Calculated properties

* SrSnS2 in Pmn21, no. 31, (100) surface, 4.1 Å thick film: HISS electron affinity χ 2.20 eV
* KCuSiC in P4mm, no. 99: MS2 (remark: doubtful: it includes the strain energy of another functional's geometry) mixing energy relative to KCuC2 and KCuSi2 in the P4/mmm structure 241.4 meV atom⁻¹
* MgAuF5 in P-1, no. 2, neutral vacant magnesium site (VMg), cell size N_atoms = 28: r²SCAN average outward breathing displacement of the defect's nearest neighbours 0.018 angstrom, max. displacement of host atoms 0.382 angstrom
* FePd3 in R-3m, no. 166, (11-20) surface, 8.2 Å thick film: r²SCAN E_surf 1.82 J/m2
* V3PtN in C2/m, no. 12, (100) surface, 8.8 Å thick film: r²SCAN calculated band gap E_g 0.00 eV
* Ru4PdSi5 in P4/mmm, no. 123, (110) surface, 6.2 Å thick film: GGA-PBEsol electron work function 4.96 eV
* stannite Cu2ZnSnSe4, substitutional oxygen impurity at the selenium site (OSe), site fraction 1/16: HISS calculated widest band gap in the vicinity of the Fermi level 0.783 eV, calculated energy separation between the highest filled and lowest empty states 0.783 eV; vs experimental value: undoped Cu2ZnSnSe4 (kesterite, I-4): band gap = 1.05 eV (300 K, direct)
* HfTe2Cl2 in C2/m, no. 12: rev-vdW-DF2 reflectivity R(λ = 589 nm) 23.71 %, refractive index at 589 nm 2.196, extinction coefficient κ (λ = 589 nm) 1.140, refractive index at 193 nm 1.825, extinction coefficient κ (λ = 193 nm) 1.498
* RbPt2S3 in R-3m, no. 166: r²SCAN directionally averaged hole effective mass (harmonic mean) 1.238 mₑ
* HgSe in P42/mnm, no. 136, substitutional gallium impurity at the mercury site (GaHg), site fraction 1/16: PET-OMat-S (machine-learned potential) ΔE_sub -0.83 eV
* YAgS2 in P212121, Br substituting for S (site 2 of 2), 1 in 16: SevenNet-l3i5 (machine-learned potential) ΔE_sub 0.04 eV
* Nb2W3Mo2 in R-3m, no. 166, neutral vacant tungsten site (VW) (next to 6 Mo and 2 W), cell size N_atoms = 28: rev-vdW-DF2 density of electronic states g(E) within roughly 0.4 eV on either side of the Fermi level 0.638 states/eV per atom
* Fr2PdH6 in Fm-3m, no. 225, (110) surface, 6.4 Å thick film: r2SCAN+rVV10+SOC (remark: doubtful: it includes the strain energy of another functional's geometry) E_surf 0.21 J/m2
* MgTi2C in R-3m, no. 166, substitutional nitrogen impurity at the carbon site (NC), site fraction 1/7: optB88-vdW (remark: doubtful: it includes the strain energy of another functional's geometry) ΔE_sub -2.10 eV
* CaLaGaSi in Amm2, no. 38, neutral interstitial silicon (Si_i), 28-atom supercell, referenced to the pure elements: r2SCAN+D3(BJ)-ATM (remark: doubtful: it includes the strain energy of another functional's geometry) defect formation enthalpy ΔH_f 1.11 eV
* NiGe4 in P4/nbm, no. 125, (001) surface, 10.4 Å thick film: N12 calculated band gap E_g 0.00 eV
* IrPd5 in P-6m2: PET-MAD-S 1.6 (machine-learned potential) bulk modulus B 191 GPa
* Hf3ZrW4Ag4 in I4mm: GGA-PBEsol E_form -0.05 eV atom⁻¹
* CaCu2P2 in P4/nmm, no. 129, (100) surface, 6.0 Å thick film: BEEF-vdW density of electronic states g(E) within roughly 0.2 eV on either side of the Fermi level 0.493 states/eV per atom
* NbO2 in Pnma, no. 62: r²SCAN density of electronic states g(E) within roughly 0.4 eV on either side of the Fermi level 0.465 states/eV per atom
* AsSeCl in P21/m, no. 11, 2D sheet, 1 monolayer: DFT-LDA calculated band gap E_g 1.20 eV
* ScCu3Ga2 in P63/mmc, no. 194: HSEsol density of electronic states g(E) within roughly 0.4 eV on either side of the Fermi level 0.292 states/eV per atom
* Ca3Au9Sn2 in C2/m, (010) surface, 10.4 Å film: GGA-PBEsol E_surf 0.98 J/m2
* Ti4CuAl in P4/mmm, neutral Cu-on-Ti antisite (next to 4 Al and 8 Ti), 24-atom cell: r²SCAN average outward breathing displacement of the defect's nearest neighbours -0.052 angstrom, max. displacement of host atoms 0.105 angstrom